Computed values

Task: estimate the PBEsol ΔSCF on r²SCAN+rVV10 geometries result for a Zr atom (bonded to 4 N, and to 2 Ge of the surface) of intact adsorbed Zr(NMe2)4 on bare Ge(100), with buckled dimers (p(2×2)) (coverage 0.78 per nm²) (remark: its lab check passed, but had no case like this; its calibration, in a metal, may not carry over; less sure, as electrons probably drifted into a level that the hole pulls down; less sure for a transition metal in a compound).
Answer: Zr 3d5/2 core-level binding energy (CLBE, from the surface's pre-adsorption vacuum level, aligned to one measured peak) 185.37 eV